Crystal	Functional	Remark	Result
the reaction Al(N(CH3)2)2* + RuF5* → Al(N(CH3)2)2F* + RuF4* on Al-terminated RuAl(100)	r2SCAN+rVV10//rev-vdW-DF2	this method puts whole depositions too far uphill	reaction energy with each species adsorbed separately -2.99 eV
*AlBrCl3 → *AlCl3 + *Br on the Al/Sc-terminated Al3Sc(111) facet	harmonic transition-state theory on rev-vdW-DF2	this method missed its lab check on barriers	log10 k$_{fwd}$ (s⁻¹) at 200 °C 10.3; log10 k$_{fwd}$ (s⁻¹) at 300 °C 10.6; log10 k$_{fwd}$ (s⁻¹) at 400 °C 10.9; log10(k$_{rev}$/s⁻¹) at 300 °C, per site at unit coverages 4.1